Calculated properties

According to HSE06-D3(BJ)//r²SCAN+rVV10, the reaction O-MoOCl3* + H2O + H2O → O-MoOCl2(OH)* + HCl + H2O (co-reactant's ligand exchange; following O-H* + MoOCl4 → O-MoOCl3* + HCl; the grafted Mo is bonded to one O of the surface) on SiO2(101) surface (α-cristobalite) bearing 4.9 OH/nm² as single silanols (1.63 nm² simulation cell) (remark: r2SCAN+rVV10 missed its lab check on barriers; a lower path may exist; no saddle was found) has an activation barrier (from the adsorbed state) of 1.69 eV. According to HSE06-D3(BJ)//r²SCAN+rVV10, the reaction SiCl4(g) → SiCl3* + Cl* (dissociative adsorption; SiCl3 goes to the C atom and Cl to the Si atom) at an atom of a step's edge and the lower terrace's nearest (bare Si and bare C) on otherwise H-terminated 4H-SiC(000-1) with bilayer steps (2.62 nm² simulation cell) (remark: r2SCAN+rVV10 missed its lab check on barriers) has an activation barrier (from the adsorbed state) of 0.29 eV, a transition-state energy (relative to the separated reactants) of -0.30 eV, a reverse barrier of 1.46 eV and an overall barrier (largest rise from any state to a later one) of 0.29 eV. According to r²SCAN+rVV10, the reaction Si-N + H2O → Si-OH + H-N of one molecule with one Si-N bond in glassy Hf2Si2O5N2 (attack at Si bearing 2 O and 2 N, one 1.7 Å bond chosen as representative, leaving N attached to 3 Si with its other bonds 122° and 123° from it) (remark: barely checked against measurements; a learned potential made the glass; other bonds change too; probably about 0.2 eV too low, to judge by coupled cluster on molecules; the search is unsure in glasses with a metal; the highest of 2 saddles; includes the molecule's move from another atom, where it may react more easily; the attacked bond doesn't fully break; a higher saddle may lie on the way) has an activation barrier (from the molecule's lowest state beside the bond) of 2.75 eV. At the HSE06-D3(BJ)//r²SCAN+rVV10 level, the etch step (*Ge)2(*GeCl)GeCl + HF(g) → (*Ge)2GeClF + *GeHCl (HF breaking the Ge-Ge dimer bond) on Cl-Ge(100) surface (2×1, 1 Cl on each dimer atom) (lateral cell size: 1.28 nm²) (remark: r2SCAN+rVV10 missed its lab check on barriers) shows an activation barrier (from the adsorbed state) of 1.56 eV, a transition-state energy (relative to the separated reactants) of 1.40 eV, a reverse barrier of 0.89 eV and an overall barrier (largest rise from any state to a later one) of 1.56 eV.